DFT results

formula & space group & system & method & remark & result \\
\hline
Rb2NaAl6F21 & C2 & - & r2SCAN & - & hull distance 1 meV/atom; cohesive energy (E_coh) 5.16 eV atom⁻¹; crystallographic density Dx 3.20 g/cc \\
(Ca0.75Bi0.25)2Ru2O7 & Fd-3m & random solid solution & r2SCAN & - & heat of formation -1.82 eV atom⁻¹ \\
GaS & P-6m2 & point defect N(S), 2i site at (2/3, 1/3, 0.15) & r²SCAN+rVV10 with HSE06 band edges & - & FWHM at 300 K of the luminescence from electron capture by a centre of charge 0 0.28 eV \\
Bi10Te3 & R-3m & - & r²SCAN+rVV10 & - & heat of formation -0.10 eV atom⁻¹ \\
CaThBr6 & Pmma & - & r²SCAN+rVV10 & - & monolayer thickness excluding van der Waals radii 10.03 Å; basal spacing of the crystal 12.13 Å; shortest interlayer contact 3.83 Å \\
SrBi2Nb2O9 & Cmc21 & Pb on Bi's site, in the growth that favours it most & r²SCAN with HSE06 band edges & further charges may be stable & formation energy (charge -1, Fermi level at VBM) 2.28 eV \\
BaSr2AlO4F & I4/mcm & - & r2SCAN & - & nearest-neighbour bond length d(Al–O) 1.78 Å; nearest-neighbour bond length d(Sr–O) 2.50 Å; nearest-neighbour bond length d(Sr–F) 2.57 Å; nearest-neighbour bond length d(Ba–F) 2.80 Å \\
Tb2Au2In & P4/mbm & neutral point defect V(Au), in the gold-rich limit & r2SCAN & - & energy of formation 1.85 eV \\
bowieite (Rh2S3) & - & (001) face, terminated by half a plane of S over S and Rh, from the bulk band edges & HSE06 & - & VBM depth below vacuum 6.35 eV \\
Li4La3Ge4 & Immm & neutral point defect V(La), under La-rich conditions, 4j site with fractional coordinates 0.5, 0, 0.37 & r2SCAN & - & energy of formation 3.93 eV \\
Cd0.75Zn0.25GeP2 & I-42d & random solid solution & r2SCAN & - & heat of formation -0.19 eV atom⁻¹ \\
(100) Sc2FeGe2 surface & C2/m & terminated by Ge over Sc and Ge & r2SCAN & - & azimuthally averaged tensile surface stress 0.6 N/m \\
AgGaS2 & Pna21 & point defect V(Ga), under the most favorable growth conditions for the defect & r²SCAN with HSE06 band edges & further charges may be stable & formation energy (charge +3, Fermi level at VBM) 1.43 eV; formation energy (charge +2, Fermi level at VBM) 1.29 eV; formation energy (charge +1, Fermi level at VBM) 1.56 eV; formation energy (charge 0, Fermi level at VBM) 2.75 eV; formation energy (charge -1, Fermi level at VBM) 3.29 eV; formation energy (charge -2, Fermi level at VBM) 4.68 eV \\
BaMo0.5Sn0.5(PO4)2 & P-1 & random solid solution & r²SCAN+U & - & heat of formation -2.69 eV atom⁻¹ \\
(111) Bi2PdO4 surface & P4/ncc & terminated by half a plane of Bi over O, O, BiPdO, O, half a plane of Bi and O, from the bulk band edges & HSE06 & - & electron affinity χ 2.91 eV \\
MgScGaO4 & Imma & point defect V(Sc) & r²SCAN with HSE06 band edges & - & ZPL of the conduction-band-to-defect transition (initial charge state -2) 1.90 eV; relaxation energy for electron capture in charge state -2 1.05 eV; average phonon energy for electron capture in charge state -2 60 meV; lower bound on the Huang–Rhys factor S for electron capture in charge state -2 17.5; classical activation energy for non-radiative electron capture by a centre of charge -2 0.17 eV; luminescence peak if a centre of charge -2 captures an electron radiatively 0.85 eV \\